When MgAsP (Pna21) is calculated with DFT-HSE06 (remark: doubtful), the mh* (harmonic average over directions) is 0.861 m_0. When TiCo6Si6 (P6/mmm) is calculated with DFT-HSE06, the total magnetic moment per atom is 0.09 Bohr magnetons per atom. We ran DFT-HSE06 on the (100) surface of CaTiF6 (C2/m) (12.3 Å film) and found that its CBM depth below vacuum is 4.01 eV. When a cadmium substitutional on platinum in PtCu3 (Pm-3m) (1 in 8) is calculated with BEEF-vdW (remark: doubtful: it includes the strain energy of another functional's geometry), the energy of substitution is 0.54 eV. When an iron substitutional on indium in InSiTe3 (P-31m) (1 in 6) is calculated with r2SCAN+rVV10, the energy of substitution is 1.46 eV. We ran DFT-HSE06 on a selenium substitutional on chlorine in Tl2TiFCl4 (P4/mmm) (1 in 16) and found that its unit cell dimension a is 7.611 angstrom, its c lattice constant is 3.957 angstrom, its average nearest-neighbor distance at the doped site is 2.302 angstrom and its volume change per atom is 0.119 %. We ran DFT-HSE06 on a niobium substitutional on molybdenum (site 2 of 4) in TaMo15 (Pm-3m) (1 in 30) and found that its electronic DOS in a window of about ±0.4 eV centered on the Fermi energy is 0.406 states/eV per atom. When the (001) surface plane of BaPt4In6 (I-42m) (5.0 Å film) is calculated with HSE12, the WF is 3.99 eV. When a (001) surface slab of DyTiGe (about 8 Å thick, with Lu for the outermost Dy) is calculated with HLE17, the WF is 3.11 eV. When a tin substitutional on indium in ordered In0.25Al0.75As (P3m1) (1 in 4) is calculated with DFT-HSE06, the theoretical width of the largest electronic gap close to EF is 1.107 eV and the theoretical energy gap between occupied and unoccupied states is 0.000 eV. We ran DFT-r2SCAN on a neutral Pd vacancy in Sc4Pd2AuAg (R-3m) (32-atom cell, from the pure elements) and found that its E_form is 2.31 eV. We ran DFT-r2SCAN on alpha-V2O5 and found that its theoretical bandgap energy is 2.20 eV. In experiments on V2O5 (Pmmn), the band gap is 2.23 eV. We ran DFT-PBEsol on Ta3TiMn8Al4 (Pm-3m) and found that its enthalpy of mixing ΔH_mix from the Fm-3m end members TiMn2Al and TaMn2Al is 0.763 meV/atom. When HfTiPd4O12 (C2/m) is calculated with DFT-HSE06, the D_calc is 7.343 g/cm³, the average nearest-neighbour interatomic distance is 1.973 angstrom, the unit cell dimension a is 10.07 angstrom, the unit-cell parameter b is 8.704 angstrom, the c lattice constant is 5.024 angstrom and the β angle of the conventional unit cell is 119.9 deg. We ran mBEEF on a neutral vacancy on the phosphorus sublattice (site 2 of 2) in ordered InP0.6Sb0.4 (C2) (40-atom cell, from the pure elements) (remark: doubtful: it includes the strain energy of another functional's geometry) and found that its E_form is 2.21 eV. When ordered CdS0.5Te0.5 (I-42d) is calculated with DFT-HSE06, the formation enthalpy is -0.64 eV atom⁻¹. We ran GAM on a neutral Mg vacancy (site 2 of 2) in Mg4SnSiO8 (P3m1) (42-atom cell) and found that its net spin magnetic moment per cell is 2 Bohr magnetons and its max. atomic spin moment ms is 0.389 Bohr magnetons. When a neutral vacancy on the lanthanum sublattice in LaZrTaN3 (P21/m) (24-atom cell, from the pure elements) is calculated with vdW-DF-cx (remark: doubtful: it includes the strain energy of another functional's geometry), the E_form is 4.48 eV. When the (010) surface plane of Ag2AsS3 (Imm2) (17.1 Å film) is calculated with DFT-PBEsol, the WF is 5.47 eV. When a sulfur substitutional on oxygen in Ba2ScZrO6 (Fm-3m) (1 in 18) is calculated with DFT-PBEsol, the energy of substitution is 2.99 eV. We ran DFT-r2SCAN on neutral antisite aluminum on the phosphorus sublattice (site 3 of 4) in Ga3AlN2P2 (P1) (32-atom cell, from the pure elements) (remark: doubtful) and found that its E_form is 2.97 eV. When the (100) surface plane of V2AgO6 (P-1) (10.4 Å film) is calculated with HISS (remark: doubtful), the CBM depth below vacuum is 6.02 eV. We ran DFT-PBEsol on the (100) surface plane of Ir8Co (I4/mmm) (12.1 Å film) and found that its total magnetic moment per atom is 0.11 Bohr magnetons per atom. We ran r2SCAN+rVV10 on the (11-20) surface plane of CaYTeSe (R3m) (6.3 Å film) and found that its WF is 2.73 eV.